{"compound": "HS–Si(O)–O–Si–CN dimers at +0.5% strain", "method": "VASP (PBE, half hole)", "N 1s binding energy shift [eV]": -0.85, "shift in 2p binding energy of the Si atom on the right [eV]": 1.53}
{"compound": "CdInBr3", "space_group": "Pnma", "method": "HSE06", "theoretical E_g [eV]": 2.67}
{"compound": "BaSrPt", "space_group": "F-43m", "system": "(111) surface", "method": "PBE", "surface energy γ [J/m²]": 0.37}
{"compound": "Pr4O4Se3", "space_group": "Amm2", "method": "DD-r2SCANH", "remark": "4f levels left out", "excess of the smallest direct bandgap over the fundamental bandgap at the DD-r2SCANH level [eV]": 0.00}
{"compound": "PaRh3Be", "space_group": "Pm-3m", "method": "HSE06", "theoretical E_g [eV]": 0.00}
{"compound": "RbLuMo2O8", "space_group": "P-3m1", "method": "r2SCAN", "magnetic moment [μB/atom]": 0.00}
{"compound": "GaN: GaN with 1 C and 3 F added, in charge state −1, structure c772b6", "method": "Our DFT code (PBEsol)", "energy relative to the starting structure [eV]": -0.25}
{"compound": "(105)-oriented ReIr2 surface", "space_group": "I4/mmm", "method": "PBE", "surface energy γ [J/m²]": 2.75}